Crystal; Space group; Method; Remark; Result
BaGaInS₄; P4/nbm, tetragonal; M06-2X; -; computed lowest direct band-gap energy E_dir 6.178 eV
CdMg₂Se₂Te₂Zn; Pmm2, orthorhombic; PBEsol+U; doubtful; directionally averaged hole effective mass (harmonic mean) 0.320 m_0